Task: estimate the PBEsol on HSE06 geometries result for the Si(Ga)–N(i) pair in GaN (gallium mononitride) (charge +1, spin 1/2, about Cs symmetry, nucleus: Ga with 4 N at 1.93 to 1.95 Å, 4.55 Å from the atom with the most spin, mean of 2 alike).
Answer: nuclear quadrupole coupling constant (NQCC) of gallium-69 -5.36 MHz and atomic spin population (Voronoi partitioning) 0.003 electrons